formula	symmetry	case	method	remark	isotropic ²⁹Si hyperfine coupling a [MHz]	axial ²⁹Si hyperfine coupling b (A∥ = a + 2b) [MHz]
diamond cubic Si	Fd-3m	interstitial Ir, charge 0, spin 1/2, about Cs symmetry, nucleus: Si with 4 Si at 2.33 to 2.37 Å, 2.33 Å from the atom with the most spin	PBEsol on HSE06 geometries	the isotropic part lacks core polarization	5.62	0.39